First-principles data

Q: What does r2SCAN+rVV10//rev-vdW-DF2 give for CH3C(CH)OH* dissociation to CH3C(C)OH* + H* at the (111) surface of iridium (remark: the same calculation in rev-vdW-DF2 missed its lab check)?
A: The forward barrier E_a,fwd, referenced to the adsorbed reactant is 0.11 eV.